Formula; Case; Theory; Remark; net Bader charge of the reacting W atom at the TS [e]; net Bader charge of the reacting C atom at the TS [e]; net Bader charge of the reacting H atom at the TS [e]
clean W(110); "reaction Hf(OtBu)4 → C16H35HfO4* + H* (by C-H scission; Hf(OtBu)4 = tetrakis(tert-butoxo)hafnium) at a full inhibitor layer of trimethoxy(propyl)silane (bound by Si(nPr)(OMe)3 → SiC5H13O2* + CH2O* + ½ H2; 2.0 per nm²), 1.48 nm² of surface per supercell"; r2SCAN+rVV10; "an unconfirmed saddle; the inhibitors move aside, over an unknown barrier"; 0.34; -0.27; -0.18